Computed values

## beryllium diffusion along the Σ11 (113)[1-10] symmetric tilt grain boundary in face-centered cubic rhodium
RPBE results
remark: the same calculation in r2SCAN missed its lab check
segregation energy from its most stable site in bulk Rh (negative if bound): -0.22 eV

## bare Cu(111), Nb atom (bonded to 5 F, and to Cu of the surface) of intact adsorbed NbF5, coverage 1.14 per nm²
PBEsol ΔSCF on r2SCAN+rVV10 geometries results
remark: not checked against measurements; less sure for a transition metal in a compound
core-level Nb 3d5/2 binding-energy shift (relative to Nb bonded to 5 F in gaseous NbF5, after adding the adsorbate-free surface's work function): -4.77 eV

## wurtzite AlN (space group P63mc), Ta on Al's site, charge +1, spin 1/2, about Cs symmetry, nucleus: Al with 4 N at 1.86 to 1.93 Å, 2.99 Å from the atom with the most spin, mean of 2 alike
hybrid DFT (HSE06) results
remark: the isotropic part lacks core polarization
principal ²⁷Al hyperfine value (smallest in size): 6.55 MHz
principal ²⁷Al hyperfine value (middle in size): 7.31 MHz
principal ²⁷Al hyperfine value (largest in size): 8.34 MHz

## interstitial-type O defect near the boundary of non-crystalline HfO2 on non-crystalline InGaZnO4, InGaZnO4 (amorphous), 5.9 Å in from interface 2, first coordination shell 1 In + 1 O + 1 Zn at defect charge 0 vs. 1 Ga + 1 In + 1 Zn at -2
DFT (r2SCAN) results
remark: one site in one model; a metastable level in HSE06; the glass itself may hold the carrier; its depth differs with its charge; the same calculation in HSE06 missed its lab check
transition level above valence band of amorphous InGaZnO4 (0/-1): 1.15 eV
transition level above valence band of amorphous InGaZnO4 (-1/-2): 0.68 eV

## a-InGaZnO4 (6.9 OH/nm²), Al atom (in C3H7AlO; bonded to O, and to 3 O of the surface) of the adsorbed product of the step O-H* + O-AlMe(OiPr)* → (O)2Al(OiPr)* + CH4 (earlier: AlMe2(OiPr) monomer binds at O-H and loses Me as CH4), adsorbed at an areal density of 0.86/nm²
r2SCAN+rVV10 results
remark: one small patch, and a learned potential made the glass; the surface is metastable, as it has a lower form; the product may have lower forms
bond length Al-O: 1.81 Å
shortest bond length Al-O (to the surface): 1.75 Å
longest bond length Al-O (to the surface): 1.79 Å
height above the adsorbate-free surface's top heavy atom: -0.5 Å

## 3C-SiC (space group #216), complex formed by N on the C site and a Si vacancy defect, 3C polytype, charge -1, spin 1, about C3v symmetry, nucleus: Si with 4 C at 1.82 to 1.91 Å, 1.82 Å from the atom with the most spin, mean of 3 alike
r2SCAN on HSE06 geometries results
remark: the isotropic part lacks core polarization
isotropic ²⁹Si hyperfine coupling a: 12.5 MHz
axial ²⁹Si hyperfine coupling b (A∥ = a + 2b): 0.11 MHz

## Al (space group #225), Pd randomly substituted for Al, 12.0 defects per 100 lattice sites, static lattice, directionally averaged
LDA + Kubo-Greenwood on PBEsol geometries results
residual resistivity: 24.3 μΩ cm
residual resistivity per defect concentration: 2.0 μΩ cm per % of sites

## non-crystalline Al2O3 layer over a non-crystalline SiO2 underlayer, Si atom (bonded to 4 O at 1.56 to 1.76 Å; 3.8 Å from the defect's centre; 0.3 Å into the amorphous Al2O3 from the interface) at an O vacancy with added 2 H (charge +4; 2.4 Å into the amorphous Al2O3 from the interface) in a stack
hybrid DFT (HSE06) results
remark: one small model of the interface; includes a wider rearrangement of the stack; an unsure alignment; atoms move off their sites; the passivant doesn't stay bonded at the defect
intrinsic-atomic-orbital (IAO) charge of Si (ground state): 1.77 e

## adsorbate-free Ir(111), band of the twist of SiH2 bonded to three Ir (one mode per cell) at the reacting site before the step SiH3* → SiH2* + H* (earlier: SiH4 dissociates at its bond to H), 1.0 nm² surface cell
rev-vdW-DF2 results
remark: not checked against measurements; one H had left the Si atom beforehand, which the equation doesn't show
infrared intensity (per cell, field normal to the surface): 1.3 km/mol

## ordered Hf0.5Zr0.5O2 (space group #7), Cr on the Hf site, total magnetic moment 1 μB for q = +1 and 2 μB for q = 0
hybrid DFT (HSE06) results
transition level above valence band (+1/0): 1.07 eV
transition level below conduction band (+1/0): 4.55 eV

## α-cristobalite SiO2(101) with 4.9 single silanols per nm², reaction O-SiHMe2* + NH3 → O-SiMe2(NH2)* + H2 (co-reactant's ligand exchange; following O-H* + SiH2Me2 → O-SiHMe2* + H2; the grafted Si is bonded to one O of the surface), 1.63 nm² cell
r2SCAN+rVV10 results
remark: this method missed its lab check on barriers
activation barrier (from the adsorbed state): 1.42 eV
transition-state energy (relative to the separated reactants): 0.64 eV
reverse barrier (from the adsorbed products): 1.65 eV

## clean Ge(100)-p(2×2) with buckled dimers, surface Ge atom (bonded to 3 Ge, and to N of the adsorbate; 0.4 Å below the adsorbate-free surface's top heavy atom; one of 3 alike) beside reacted Sn(NMe2)4 (split into C6H18N3Sn (on Ge) and C2H6N (on Ge)), adsorbed at an areal density of 0.78/nm²
HSE06 ΔSCF on r2SCAN+rVV10 geometries results
remark: its lab check passed, but had no case like this; a 3p hole stands in for the 3d one; other products may be lower
core-level Ge 3d5/2 binding energy (from the vacuum level of the adsorbate-free surface, calibrated to one measured line): 34.19 eV
core-level Ge 3d5/2 binding-energy shift (relative to the substrate's own line): 0.37 eV